Calculated properties

crystal; theory; remark; excess energy of Cu on a substitutional site over the most favorable Cu configuration there [eV]; substitutional copper–ruthenium vacancy pair energy relative to the most stable copper state there [eV]; ΔE of the Cu interstitial or interstitialcy vs. the most stable Cu configuration there [eV]
diffusion of Cu along the (11-23)[1-100] symmetric tilt GB in hcp Ru; RPBE; the same calculation in r2SCAN missed its lab check; 0.00; 1.50; 1.34